Simulation summary

## La3SbO7 (Cmcm)
r²SCAN results
ρ: 6.53 g/cm^3
formation energy ΔEcp relative to the most competing phases: -77 meV per atom
cohesive energy Ec: 6.27 eV per atom